crystal	space group	system	functional	remark	result	measured
NaLi3HfS4	P-43m	-	r²SCAN	-	volume 24.4 Å³/atom	-
Ba1 Lu1 Te2	P4/mmm, No. 123	-	GGA-PBEsol	-	theoretical band gap 0.00 eV	-
As1 Ga1 In3 Sb3	R3m, No. 160	-	GGA-PBEsol	-	shear modulus (Hill average) 23.03 GPa; Young's modulus (Hill average) 59.38 GPa; elastic constant C11 80.80 GPa; elastic constant C12 31.67 GPa; elastic constant C13 27.21 GPa; elastic constant C33 89.21 GPa	-
Lu2 Sb1 Te1	C2/m, No. 12	-	GGA-PBEsol	-	density of states within about 0.4 eV of the Fermi level 0.377 states/eV per atom; highest zone-centre vibration of the computed cell 162.8 cm⁻¹	-
Pt3Ni2Cd	P4/mmm	-	GGA-PBEsol	-	lowest optical phonon at the zone centre (negative if imaginary) 63.10 cm⁻¹	-
Al1 Ga6 N8 Y1	P-42m, No. 111	-	PET-OMAD-S (machine-learned potential)	without LO-TO splitting	top optical phonon 721 cm-1	-
Ba2 Br1 In1 O3	P4/nmm, No. 129	-	HSE06	-	theoretical band gap 3.27 eV	-
N6 Ti1 Zn3 Zr2	P31m, No. 157	-	PET-OMat-S+D3(BJ) (machine-learned potential)	-	energy of formation -1.01 eV/atom	-
Mg1 S2 Te1 Zn2	Imm2, No. 44	-	GGA-PBEsol	-	lowest optical phonon at the zone centre (negative if imaginary) 54.20 cm⁻¹; mean lattice thermal conductivity at 300 K 8.209 W/(m K); mean lattice thermal conductivity at 300 K with a single isotope of each element 8.518 W/(m K)	-
AgZnPO4	I-4	+1.6% biaxial strain in the (001) plane, other dimensions held	r²SCAN	-	mean distance to the nearest neighbour 1.731 Å; shortest distance from Zn to its first shell of neighbours 1.961 Å; longest distance from Zn to its first shell of neighbours 1.961 Å	-
C2 La1 N1 Y2	P-3m1, No. 164	-	MACE-MPA-0 (machine-learned potential)	-	shear modulus (Hill average) 42.46 GPa; Young's modulus (Hill average) 112.1 GPa; elastic constant C11 165.2 GPa; elastic constant C12 62.00 GPa; elastic constant C13 72.34 GPa; elastic constant C33 195.2 GPa	-
Sr1 Zn2	P6/mmm, No. 191	-	GGA-PBEsol	-	lattice constant a 4.468 Å; lattice constant c 4.178 Å; density 5.019 g/cm³; mean distance to the nearest neighbour 2.826 Å	-
Ga1 Sb1 Sn1	P-3m1, No. 164	-	LDA	-	elastic constant C33 102.2 GPa; elastic constant C44 27.07 GPa; Poisson's ratio (Hill average) 0.255; Vickers hardness (empirical estimate) 4.435 GPa; longitudinal speed of sound in a polycrystal 3.932 km/s; transverse speed of sound in a polycrystal 2.256 km/s	-
Hf2 Ni1 V3	R-3m, No. 166	-	r2SCAN+rVV10	-	volume 15.4 Å³/atom	-
ordered Sn0.5Ge0.2Si0.3	Imm2, No. 44	-	GGA-PBEsol	-	bulk modulus 56 GPa	-
Mo5 W2 Zr1	I4/mmm, No. 139	-	PET-OMat-S (machine-learned potential)	-	energy of formation -0.02 eV/atom	-
Li1 Sb3 Ti2	P-4m2, No. 115	-	GGA-PBEsol	-	lowest optical phonon at the zone centre (negative if imaginary) 74.12 cm⁻¹; resistivity from phonons at 300 K (in the basal plane) 68.67 μΩ cm; resistivity from phonons at 300 K (along c) 108.8 μΩ cm; electron-phonon coupling constant λ 0.429; electrons' mean free path at 300 K 2.949 nm	-
YLuAl6	P-6m2	-	r²SCAN	-	resistivity from phonons at 300 K (in the basal plane) 22.70 μΩ cm; resistivity from phonons at 300 K (along c) 10.38 μΩ cm; electron-phonon coupling constant λ 0.309; electrons' mean free path at 300 K 11.29 nm	-
Ca1 Hg4 S3 Te2	R3m, No. 160	-	r2SCAN+rVV10	-	volume 30.2 Å³/atom	-
Ag1 Ca2 In4 Pt1	Amm2, No. 38	-	PET-OMat-S (machine-learned potential)	-	shear modulus (Hill average) 23.27 GPa; Young's modulus (Hill average) 61.21 GPa; highest zone-centre vibration of the computed cell 176.9 cm⁻¹; energy of mixing from CaPtIn2 and CaAgIn2 in the Cmcm structure 5.201 meV/atom; Poisson's ratio (Hill average) 0.315; longitudinal speed of sound in a polycrystal 3.445 km/s	-
Ag1 Au1 Ba1 S2	Cmme, No. 67	-	r²SCAN	-	mean electron mass 0.50 m_e	-
Ge3 Hg4 S4 Sn1	P3m1, No. 156	same cell size and shape as Hg4SnPb3S4	AM05	-	theoretical smallest direct gap 1.143 eV	-
AlVO4	F-43m	-2% biaxial strain in the (001) plane	r²SCAN	-	energy relative to the unstrained cell 4.123 meV/atom; mean in-plane stress, positive in tension -1.578 GPa	-
Cu4 In1 Sc1	F-43m, No. 216	-	GGA-PBEsol	without LO-TO splitting	top optical phonon 315 cm-1	-
Au1 Mn1 Pt1 Rh1	Pmmm, No. 47	-	OFR2	-	net moment 0.00 μB/atom	-
Pb2 Se2 Sn1 Te1	P3m1, No. 156	-	CAM-B3LYP	doubtful: it relaxed to a cell whose proportions differ from the given one's by over 8%	theoretical band gap 3.02 eV	-
Mg7 Sn1	Fm-3m, No. 225	-	GGA-PBEsol	-	phonon-limited resistivity at 300 K 8.6 μΩ cm	-
Y2PdAg	Amm2	-	GGA-PBEsol	-	density of states within about 0.2 eV of the Fermi level 0.639 states/eV per atom; mean Fermi velocity 4.202 10⁵ m/s; shear modulus (Hill average) 25.66 GPa; Young's modulus (Hill average) 69.64 GPa; Poisson's ratio (Hill average) 0.357; longitudinal speed of sound in a polycrystal 4.006 km/s	-
ordered Ga0.75Al0.25N	I-42m, No. 121	under biaxial strain of +2.4% in the (001) plane	HSE06	-	theoretical band gap 3.36 eV	Ga0.75Al0.25N (alloy): optical gap = 4.2 eV (film, nanostructure, 10 K, approximate absorption edge, waveguide layer in GaN quantum dot heterostructure, photoluminescence excitation)
Cd5 S1 Se2 Te2	R3m, No. 160	-	LDA	-	volume 23.2 Å³/atom	-
CaCuPtSi2	I-4m2	+1.2% biaxial strain in the (001) plane	PET-OMAD-S (machine-learned potential)	without LO-TO splitting	top optical phonon 400 cm-1	-
CrGa2	P6/mmm	-	HISS	-	net moment 1.32 μB/atom	-